Crystal; Symmetry; System; Method; Remark; Result
MgBeGeSiAs4; I-4; -; r2SCAN; -; frequency of the lowest Γ-point optical mode (negative values denote imaginary frequencies) 95.57 cm-1
Ge5C3; P-4m2; -; PBEsol; -; frequency of the lowest Γ-point optical mode (negative values denote imaginary frequencies) -670.5 cm-1
SrMgHfPt2; I-4m2; -; PBEsol; -; "frequency of the lowest Γ-point optical mode (negative values denote imaginary frequencies) 93.42 cm-1; phonon contribution to the basal-plane electrical resistivity at room temperature 27.46 μΩ-cm; phonon-limited resistivity along the c axis at room temperature 39.06 μΩ-cm; e-ph coupling constant 0.311; electron mean free path (EMFP) at room temperature 6.304 nm"
W₅Mo₄; I4/mmm, No. 139; pressure: 10 GPa; PBEsol; -; frequency of the lowest Γ-point optical mode (negative values denote imaginary frequencies) 125.2 cm-1
Sr₃CaO₄; Pm-3m, No. 221; -0.5% strain applied along the [001] axis; r2SCAN; -; frequency of the lowest Γ-point optical mode (negative values denote imaginary frequencies) 96.08 cm-1
Pb₂SnSTe₂; P3m1, No. 156; pressure: 3 GPa; r2SCAN; -; frequency of the lowest Γ-point optical mode (negative values denote imaginary frequencies) 30.49 cm-1
CdMnS₂; Pmm2, No. 25; -; PBEsol; not the ground state; frequency of the lowest Γ-point optical mode (negative values denote imaginary frequencies) 36.78 cm-1
TiS; P63/mmc; +4.5% shear strain between [11-20] and [1-100]; PET-OMat-S (machine-learned potential); -; frequency of the lowest Γ-point optical mode (negative values denote imaginary frequencies) 221.5 cm-1
CsCl-type CoAl; -; under +1.5% shear between [001] and [110]; AM05; -; frequency of the lowest Γ-point optical mode (negative values denote imaginary frequencies) 335.7 cm-1
Y₄HfZrZn₆; C2/m, No. 12; -; PBEsol; -; frequency of the lowest Γ-point optical mode (negative values denote imaginary frequencies) 63.37 cm-1
Pb₃GeSi₆; R3m, No. 160; at the lattice parameters of Sn₃GeSi₆; r2SCAN; -; frequency of the lowest Γ-point optical mode (negative values denote imaginary frequencies) 28.29 cm-1
Ru₃Al₅; I4mm, No. 107; -; PET-OMAD-S (machine-learned potential); -; frequency of the lowest Γ-point optical mode (negative values denote imaginary frequencies) 80.01 cm-1